formula, space group, theory, lowest optical phonon at the zone centre (negative if imaginary) [cm⁻¹]
Ag₂Pt₃Zn intermetallic, P4/mmm, GGA-PBEsol, 53.26